Calculated properties

Within GGA-PBEsol, the band of the antisymmetric C-H stretch of CH3 bonded to N (the 2nd highest in wavenumber of 3 such; one mode per cell) at the reacting site after the step O-H* + O-Hf(C5H5)(NMe2)2* → (O)2Hf(C5H5)(NMe2)* + HNMe2 (earlier: HfCp(NMe2)3 binds at O-H and loses NMe2 as HNMe2) on amorphous SiO₂ with 4.1 OH/nm² (1.5 nm² supercell) (remark: not checked against measurements; one small patch, and a learned potential made the glass; the product may have lower forms) is found to have an IR intensity per cell from the dynamic dipole normal to the surface of 1.2 km/mol.

Within GGA-PBEsol, the band of the antisymmetric Sn-H stretch of SnH3 bonded to Ge (2 modes per cell) at the reacting site after the step SnH4(g) → SnH3* + H* (at the two atoms of one dimer (bare Ge and bare Ge)) on Si(001)-(2×1) surface terminated with hydrogen except at the reaction site (2.4 nm² supercell) (remark: not checked against measurements; the product may have lower forms) is found to have an IR intensity per cell from the dynamic dipole normal to the surface of 25 km/mol.